{"compound": "clean AlN(10-10) surface after uptake of 8.6 F atoms/nm²", "system": "lateral cell area of 0.93 nm²", "method": "r2SCAN+rVV10", "remark": "a rebuilt layer, which a real surface needn't reach; from a provisional projection", "bond-averaged F-Al ICOHP for added F atoms with Al coordination number 1 [eV]": -7.90, "mean fluorine–aluminum bond order (ICOBI) for added fluorine bound to 1 Al": 0.66}